Simulation summary

Calculations on an O atom (bonded to 2 In, 1 Ga and 1 Zn; 1.92 Å from the defect) at interstitial H (charge +1; as a hydroxyl; nearest metals Zn at 2.3 Å, Zn at 2.4 Å, In at 2.6 Å, Zn at 2.7 Å and Ga at 2.9 Å) in amorphous InGaZnO4 of low density (4.75 g/cm³) with LAK on r2SCAN geometries (remark: such values missed their lab check; a learned potential made the glass) yield a ¹⁷O quadrupolar coupling constant C_Q of 3.12 MHz.